Computed values

tetragonal Ta₄CoSi [I422, #97] was studied in LDA, where its density of states within about 0.2 eV of the Fermi energy equals 0.909 states/eV per atom. Within r2SCAN, a neutral vacancy on the Na sublattice in orthorhombic sodium peroxide [Cmce, #64] (oxygen-rich, 32 atoms/cell) is found to have an energy of formation of 0.52 eV. Within r2SCAN, Mn substituting for Cu (site 2 of 2) in BaCu3O4 [Cmmm] (1 in 12) (remark: doubtful: the moment doesn't fit the electron count, so bands are partly filled on this k-mesh) is found to have a net spin magnetic moment per cell of 7.772 μB and a maximum local spin moment of 3.323 μB. Within HSE06, the (100) surface of YTaO4 [Pmn21] (3.5 Å film) is found to have an EA of 1.59 eV. trigonal Pt₄CuAg₃Bi₈ [P3̄m1, #164] was studied in optB88-vdW (remark: doubtful: it includes the strain energy of another functional's geometry), where its formation energy per atom equals -0.02 eV atom⁻¹. Within HSE06, Na substituting for Li (site 2 of 2) in monoclinic Li₂LaYTe₄ [P2/m, #10] (1/8 substitution) is found to have a calculated widest DOS gap near the Fermi level E_F of 1.678 eV and a calculated occupied-unoccupied gap of 1.678 eV. Within PBEsol, orthorhombic Sc₂Cu₄AlGa₅ [Cmmm, #65] is found to have a shear sound speed (polycrystalline) of 3.137 km/s and a Debye temperature derived from elastic moduli of 419.2 K. Cl substituting for Se (next to 3 Ta) in a sheet of TaMoSe₄ (1/24 substitution) was studied in r2SCAN, where its substitution energy E_sub equals -0.62 eV. Within SOGGA, the rhombohedral IrCo₂Pt(112̄0) surface [R3̄m, #166] (4.0 Å thick film) is found to have a net spin moment of 1.13 μB/atom. Within PBEsol+DMFT, the orthorhombic TaNbWSi₆(100) surface [Fmm2, #42] (4.6 Å thick film) is found to have a max. long-lived d moment (PM state) of 0.191 μB, a maximum short-time (τ = 0) d-shell moment of 1.757 μB and a quasiparticle mass renormalization of 1.038. Fe substituting for Ge in hexagonal Bi₂Ge₃O₉ [P6₃/m, #176] (1/6 substitution) was studied in PBEsol+U, where its net spin magnetic moment per cell equals 4 μB and its maximum local spin moment equals 3.584 μB. Within r2SCAN, Re substituting for Mn in tetragonal MnAu₅Al [P4/mmm, #123] (1/4 substitution) is found to have a substitution energy E_sub of 3.65 eV. A neutral vacancy on the Nb sublattice (site 4 of 5) in tetragonal Nb₁₄VPt [P4/mmm, #123] (32-atom supercell) was studied in r2SCAN, where its avg. 1NN radial relaxation around the defect (+ outward, − inward) equals -0.108 Å and its maximum host-atom displacement equals 0.109 Å. Within r2SCAN, tetragonal La₅CS₄ [I4/m, #87] is found to have an atomic volume of 24.8 Å3/atom. Within PBEsol, K substituting for Sr in monoclinic strontium metavanadate [C2/m, #12] (1/6 substitution) is found to have a substitution energy E_sub of 4.91 eV. Within r²SCAN+SOC, the orthorhombic Zr₂ZnN(100) surface [Cmcm, #63] (8.1 Å thick film) is found to have a density of states within about 0.2 eV of the Fermi energy of 0.640 states/eV per atom. Within OFR2, tetragonal Ca₂Ru₃CoB₄ [P4̄m2, #115] is found to have a density of states within about 0.4 eV of the Fermi energy of 0.445 states/eV per atom. F substituting for O (site 1 of 4) in orthorhombic Nb₂TiVO₈ [Imm2, #44] (1/24 substitution) was studied in HSE06 (remark: doubtful: it includes the strain energy of another functional's geometry), where its substitution energy E_sub equals -0.53 eV. Ge2Si5C [P3m1] was studied in LDA, where its density of states within about 0.4 eV of the Fermi energy equals 0.099 states/eV per atom. Within r²SCAN+SOC, a neutral vacancy on the Ta sublattice in rhombohedral Ta₂PdC [R3̄m, #166] (28-atom supercell) is found to have a density of states within about 0.4 eV of the Fermi energy of 0.490 states/eV per atom. In substituting for Sn in rhombohedral thallium tin trichloride [R3̄, #148] (1/6 substitution) was studied in RS-DDH (remark: doubtful), where its calculated widest DOS gap near the Fermi level E_F equals 1.868 eV. Within HSE06, the monoclinic Hf₂ZnSi(010) surface [P2₁/m, #11] (9.2 Å thick film) is found to have a density of states within about 0.2 eV of the Fermi energy of 0.633 states/eV per atom. Bi substituting for Te (site 1 of 2) in monoclinic Y₄SiGeTe₂ [P2/m, #10] (1/8 substitution) was studied in TASK, where its density of states within about 0.4 eV of the Fermi energy equals 0.221 states/eV per atom. A sheet of IrSnS4 [C2/m] (1 layer) was studied in HSE06+D3(BJ) (remark: doubtful: it includes the strain energy of another functional's geometry), where its formation energy per atom equals -0.34 eV atom⁻¹.